Computed values

| Crystal | Symmetry | Case | Functional | Result | observed |
|---|---|---|---|---|---|
| TlPt4Cs5 | #111 | - | DFT (r2SCAN) | ρ 5.30 g/cm3; signed distance to the hull of all other phases (positive above) 429 meV atom⁻¹; energy of cohesion 2.61 eV per atom | - |
| Pt2PdK2Se4 | #69 | - | DFT (r2SCAN) | magnetic moment per atom 0.0 Bohr magnetons per atom | - |
| SnCrCs2Cl6 | #139 | - | r2SCAN+U+rVV10 | magnetic moment per atom 0.0 Bohr magnetons per atom | - |
| YPtAs | P63/mmc | - | hybrid DFT (HSE06) | calculated energy gap 0.0 eV | - |
| VP2O7 | #5 | - | r2SCAN+U | ρ 3.35 g/cm3; signed distance to the hull of all other phases (positive above) 16 meV atom⁻¹ | - |
| Fe2WTiB2 | #189 | no spin | DFT (r2SCAN) | ρ 9.99 g/cm3; energy of cohesion 6.13 eV per atom; density of states at the Fermi energy 0.73 per eV per atom | - |
| GdCmO3 | #156 | - | DFT (r2SCAN) | ρ 10.28 g/cm3; signed distance to the hull of all other phases (positive above) 23 meV atom⁻¹; energy of cohesion 6.85 eV per atom | - |
| Y2GeCl2 | #164 | - | HSEsol | magnetic moment per atom 0.0 Bohr magnetons per atom | - |
| Cs5I4Br | #123 | - | r2SCAN+rVV10 | magnetic moment per atom 0.0 Bohr magnetons per atom | - |
| La2AlGe2 | Amm2 | - | DFT (r2SCAN) | spin polarization of the current (negative for minority spin) 12 % | - |
| InKTe2 | #140 | - | r2SCAN+rVV10 | calculated min. direct gap 1.54 eV | - |
| NiP2 | P21/c | - | hybrid DFT (HSE06) | calculated energy gap 0.0 eV | NiP2 (monoclinic, C2/c): band gap 0.5 eV (polycrystal, thermal gap, extrapolated to 0 K, resistivity versus temperature) |